Calculated properties

r2SCAN+D3(BJ) predicts that strontium titanium trioxide(10-11) [#148] (13.3 Å thick) has a surface formation energy of 1.02 J/m².